Computed values

With r²SCAN+rVV10, we obtain for BeSn3RuF4 (P-43m) a net magnetic moment μ of 0.00 μ_B/atom.
Calculations on Fe₄B₆O₁₃ (I4̄2m, tetragonal) with HSE yield a net magnetic moment μ of 0.00 μ_B/atom.
Calculations on MgPtO3 (P21/c) with r²SCAN yield a net magnetic moment μ of 0.00 μ_B/atom.
Calculations on Ga₄As₂S₃ (Cmc2₁, orthorhombic) with r²SCAN+rVV10 yield a net magnetic moment μ of 0.00 μ_B/atom.